Computed values

[PBEsol ΔSCF on HSE06 geometries] model of the nitrided SiO2–4H-SiC(11-20) interface, Si atom (bonded to 4 O at 1.60 to 1.64 Å; 5.2 Å from the defect's centre; 3.5 Å into the amorphous SiO2 from the interface) at interstitial H (charge +1; at the interface) in a stack (remark: atoms' shifts narrowly missed their lab check; one small model of the interface; the frozen core made Si's shifts 12% too large in test molecules): Si 2p core-level shift relative to the same atom in the defect-free structure = 0.32 eV, ΔEB^initial(Si 2p) vs. the same atom without the defect = 0.32 eV, final-state contribution to the Si 2p core-level shift relative to the same atom without the defect = 0.00 eV
[r2SCAN ΔSCF on HSE06 geometries] amorphous SiO2 on an amorphous InGaZnO4 substrate (structural model 2), Si atom (bonded to 4 O at 1.60 to 1.64 Å; 3.4 Å from the defect's centre; 1.2 Å into the amorphous SiO2 from the interface) at an O vacancy (charge 0; 2.9 Å into the amorphous SiO2 from the interface) in a stack (remark: atoms' shifts narrowly missed their lab check; one small model of the interface; includes a wider rearrangement of the stack; atoms move off their sites; the carrier is trapped on other atoms nearby; the frozen core made Si's shifts 12% too large in test molecules): Si 2p core-level shift relative to the same atom in the defect-free structure = -0.61 eV